Calculated properties

[B2GP-PLYP-D3(BJ)//ωB97X-D3(BJ)] gas-phase dissociation B(NH2)(NHtBu)2 → B(NHtBu)2 + NH2 (remark: not checked against measurements): bond dissociation energy (BDE) at 0 K = 5.10 eV
[CCSD(T)//ωB97X-D3(BJ)] gas-phase dissociation AlMe(NiPr2) → Al(NiPr2) + CH3 (remark: not checked against measurements): bond dissociation energy (BDE) at 0 K = 1.62 eV
[B2GP-PLYP-D3(BJ)//ωB97X-D3(BJ)] gas-phase dissociation CoCp(CO)(NCMe) → Co(CO)(NCMe) + Cp, NCMe: acetonitrile (remark: not checked against measurements; a ground state's spin is unsure; spin-contaminated): bond dissociation energy (BDE) at 0 K = 2.92 eV
[r2SCAN-D4//ωB97X-D3(BJ)] gas-phase removal of the pyridine ligand from Ru(CO)₄(py) to give bare Ru(CO)₄, py: pyridine (remark: not checked against measurements): bond dissociation energy (BDE) at 0 K = 1.14 eV
[B2GP-PLYP-D3(BJ)//ωB97X-D3(BJ)] gas-phase dissociation TaO(OH)(OtBu)2 → TaO(OtBu)2 + OH (remark: not checked against measurements): bond dissociation energy (BDE) at 0 K = 5.53 eV